Computed values

Task: estimate the r²SCAN+rVV10//rev-vdW-DF2 result for MoF5 adsorbed on Mo(110) precovered with 10.7 NH per nm² (1.12 nm² cell) (remark: the same calculation in rev-vdW-DF2 missed its lab check on clean surfaces; the layer rearranges into a higher form than its reference, and a lower one may exist; an adsorbed state may be short-lived; it may split as it lands).
Answer: energy of adsorption (negative = exothermic) -2.94 eV and change in adsorption energy relative to the clean surface (positive = weaker binding) 1.58 eV

Task: estimate the optB88-vdW//rev-vdW-DF2 result for (CH3)3CNH2* on dmbd-precovered Ru(0001) (1.3 dmbd/nm²) (1.59 nm² cell, dmbd: 2,3-dimethylbutadiene) (remark: the same calculation in rev-vdW-DF2 missed its lab check on clean surfaces).
Answer: energy of adsorption (negative = exothermic) -1.24 eV

Q: What does r²SCAN+rVV10 in VASP give for TaCl5 adsorbed on chlorinated monoclinic HfO2(-111), with 2.3 terminal Cl and 6.9 bridging Cl per nm² (coverage 0.76 per nm², intact) (remark: not checked against measurements)?
A: The adsorption energy, defined as E(adsorbate/surface) − E(surface) − E(free adsorbate) is -0.69 eV.

Q: What does optB88-vdW//rev-vdW-DF2 give for Al(CH3CH(CH2)CH3)3 adsorbed on Al-terminated RuAl(100) precovered with 1.9 tmm per nm² (1.61 nm² cell, tmm: trimethylenemethane) (remark: the same calculation in rev-vdW-DF2 missed its lab check on clean surfaces)?
A: The energy of adsorption (negative = exothermic) is -1.21 eV.

Q: What does rev-vdW-DF2 give for SiH4 adsorbed on Rh(111) precovered with hexafluoroacetylacetonate at 1.3 per nm² (1.57 nm² cell, hfac: hexafluoroacetylacetonate) (remark: this method missed its lab check on clean surfaces; an adsorbed state may be short-lived; only a state on top of the layer, and a chemisorbed one may have been missed; it may split as it lands)?
A: The energy of adsorption (negative = exothermic) is -0.15 eV.